DFT results

Q: What does LDA give for hexagonal AlInZn2O5 (space group No. 194)?
A: The E_f is -2.25 eV per atom.

Task: estimate the PET-MAD-S 1.6 (machine-learned potential) result for rhombohedral thallium hexafluoroarsenate (space group No. 148).
Answer: E_f -2.36 eV per atom

Q: What does PBEsol give for NbSi3C4 (space group P3m1)?
A: The E_f is -0.02 eV per atom.

Task: estimate the r²SCAN result for Co3Bi2S2 (space group C2/m) (remark: doubtful: it includes the strain energy of another functional's geometry).
Answer: E_f -0.18 eV per atom